Computed values

Al2InNP2 (Pm, #6) by DFT-r2SCAN -> energy of mixing ΔE_mix (reference states: In3NP2 and Al3NP2, both in space group Pm) 22.11 meV per atom
Al5InN2P4 (Pm, #6) by TPSS (remark: doubtful: it includes the strain energy of another functional's geometry) -> energy of mixing ΔE_mix (reference states: In3NP2 and Al3NP2, both in space group Pm) 17.63 meV per atom